DFT results

Within PBEsol, a Cu atom occupying an Ag lattice site (CuAg) in Hf4CoAg in #123 (1 of 4 replaced) is found to have a density of states N(E) averaged over approximately EF ± 0.4 eV of 0.714 states/eV per atom, a spin polarisation of the electronic states near the Fermi level of -6.94 %, a total magnetization of the cell of 1.616 μB and a maximum atom-resolved spin moment of 0.498 μB.